Simulation summary

A C atom (bonded to 3 H and Al; one of 2 alike) of intact adsorbed AlHMe2 on amorphous SiO2 with 4.1 OH per nm² (coverage 0.69 per nm²) was studied in r²SCAN on r²SCAN+rVV10 geometries (remark: one small patch, and a learned potential made the glass; the surface is metastable, as it has a lower form; at best metastable, as a reacted form is lower), where its ground-state partial charge on C from Bader analysis equals -0.72 e, its Bader charge on C in the core-hole state, including the charge of the hole equals -1.37 e, its increase in the adsorbate's Bader electron population with the core hole (an overestimate of the charge transfer) equals 0.07 and its spread of initial-state C 1s binding-energy shifts over like sites (maximum minus minimum) equals 0.07 eV. A C atom (bonded to 3 H and S) of intact adsorbed MeSO3H on Ru(0001) with a quarter monolayer of atomic oxygen adsorbed at hcp hollows in a (2×2) arrangement (0.99 nm⁻² coverage) was studied in r²SCAN on r²SCAN+rVV10 geometries (remark: at best metastable, as a reacted form is lower), where its ground-state partial charge on C from Bader analysis equals -0.19 e, its Bader charge on C in the core-hole state, including the charge of the hole equals -1.20 e and its increase in the adsorbate's Bader electron population with the core hole (an overestimate of the charge transfer) equals 0.28. Within r²SCAN on r²SCAN+rVV10 geometries, a C atom (bonded to 3 H and Ga; one of 2 alike) of intact adsorbed GaMe3 on bare AlN (10-10) substrate (1.08 nm⁻² coverage) (remark: partly dissociated, with a bond stretched by over 18%; at best metastable, as a reacted form is lower) is found to have a ground-state partial charge on C from Bader analysis of -0.34 e, a Bader charge on C in the core-hole state, including the charge of the hole of -1.21 e and an increase in the adsorbate's Bader electron population with the core hole (an overestimate of the charge transfer) of 0.15. Within r²SCAN on r²SCAN+rVV10 geometries, a C atom (in C6H18N3Zr; bonded to 3 H and N; C-N 1.46 Å) of reacted Zr(NMe2)4 (split into C6H18N3Zr (on O and Zr) and C2H6N (on Zr)) on bare m-ZrO2(-111) surface (0.75 nm⁻² coverage) (remark: other products may be lower) is found to have a ground-state partial charge on C from Bader analysis of 0.29 e, a Bader charge on C in the core-hole state, including the charge of the hole of -0.80 e and an increase in the adsorbate's Bader electron population with the core hole (an overestimate of the charge transfer) of 0.20. A C atom (bonded to 3 H and S) of intact adsorbed MeSH on TiSi2(001) (Strukturbericht C54, clean surface) (0.64 nm⁻² coverage) was studied in r²SCAN on r²SCAN+rVV10 geometries (remark: the thin slab distorts; the surface is metastable, as it has a lower form), where its ground-state partial charge on C from Bader analysis equals -0.17 e, its Bader charge on C in the core-hole state, including the charge of the hole equals -1.12 e and its increase in the adsorbate's Bader electron population with the core hole (an overestimate of the charge transfer) equals 0.65. A C atom (bonded to H, O and 2 C) of intact adsorbed AlMe2(OiPr) on β-Si3N4(0001) with 6.0 NH2 and 6.0 NH per nm² (coverage 0.67 per nm²) was studied in r²SCAN on r²SCAN+rVV10 geometries, where its ground-state partial charge on C from Bader analysis equals 0.58 e, its Bader charge on C in the core-hole state, including the charge of the hole equals -0.54 e and its increase in the adsorbate's Bader electron population with the core hole (an overestimate of the charge transfer) equals 0.08. A C atom (bonded to 3 F and C; one of 2 alike) of intact adsorbed hexafluoroacetylacetone (enol) on bare α-Al2O3(0001) (coverage 0.73 per nm²) was studied in r²SCAN on r²SCAN+rVV10 geometries (remark: at best metastable, as a reacted form is lower; a bond of the surface opens), where its ground-state partial charge on C from Bader analysis equals 1.76 e and its spread of initial-state C 1s binding-energy shifts over like sites (maximum minus minimum) equals 0.18 eV. A C atom (in C2H5; bonded to 3 H and C) of reacted GaEt3 (split into C4H10Ga (on O) and C2H5 (on Mo)) on Mo(110)-(2×1)-O (θ = 1/2, 3-fold hollow sites) (0.89 nm⁻² coverage) was studied in r²SCAN on r²SCAN+rVV10 geometries (remark: other products may be lower), where its ground-state partial charge on C from Bader analysis equals -0.01 e, its Bader charge on C in the core-hole state, including the charge of the hole equals -1.13 e and its increase in the adsorbate's Bader electron population with the core hole (an overestimate of the charge transfer) equals 0.45. Within r²SCAN, the complex formed by a substitutional C impurity at the S site and a substitutional C impurity at the S site (C_S–C_S) in tungstenite (WS2) [P63/mmc, #194] (2H polytype, at the measured lattice, charge 0, atom: C with 1 C at 1.78 Å and 3 W at 2.03 Å, part of the defect) is found to have a ground-state q_Bader(C) of -0.89 e. Within r²SCAN on r²SCAN+rVV10 geometries, a C atom (in C14H17Ru; bonded to H and 2 C, and to Ru of the surface) of reacted Ru(EtCp)2 (split into C14H17Ru (on Al and Ru) and H (on Ru)) on bare RuAl(110) (coverage 1.00 per nm²) (remark: other products may be lower) is found to have a ground-state partial charge on C from Bader analysis of -0.12 e, a Bader charge on C in the core-hole state, including the charge of the hole of -1.14 e and an increase in the adsorbate's Bader electron population with the core hole (an overestimate of the charge transfer) of 0.89. Within r²SCAN on r²SCAN+rVV10 geometries, a C atom (bonded to 3 H and S; one of 2 alike) of gaseous dimethyl sulfide (Me2S) (isolated molecular species) is found to have a ground-state partial charge on C from Bader analysis of -0.05 e and a Bader charge on C in the core-hole state, including the charge of the hole of -1.13 e. A C atom (bonded to O and Co, and to Cu of the surface; one of 2 alike) of intact adsorbed CoCp(CO)2 on Cu(111) (clean surface) (1.14 nm⁻² coverage) was studied in r²SCAN on r²SCAN+rVV10 geometries, where its ground-state partial charge on C from Bader analysis equals 0.83 e, its Bader charge on C in the core-hole state, including the charge of the hole equals 0.15 e and its increase in the adsorbate's Bader electron population with the core hole (an overestimate of the charge transfer) equals 1.05.